Simulation summary

Crystal & Symmetry & Case & Method & ΔE$_{ads}$(N$_{2}$) at the r²SCAN level [eV] \\
\hline
Mn$_{5}$GeB$_{2}$ & I4/mcm, tetragonal & (001) surface plane & r2SCAN & -0.07 \\